ScAlTaVO8 in I-4 by PET-OMAD-S+D3(BJ) (machine-learned potential) (remark: doubtful: the cell and its end members may not have kept one structure) => excess enthalpy over a mechanical mixture of I-4 Sc2TaVO8 and I-4 Al2TaVO8 62.45 meV per atom